Q: What does GW (G0W0@PBE) give for zinc-blende indium phosphide?
A: The calculated E_g is 0.84 eV.
Experimentally, InP (F-43m) has a band gap of 1.35 eV (300 K).

Q: What does PBE0 give for CdZnSeTe (space group P3m1)?
A: The calculated E_g is 1.50 eV.

Task: estimate the RPBE result for the (100) surface plane of HfWTe₈ (space group #89) (6.6 Å thick).
Answer: calculated E_g 0.00 eV

Task: estimate the r2SCAN+rVV10 result for TiNiCuZn (space group P4mm).
Answer: calculated E_g 0.00 eV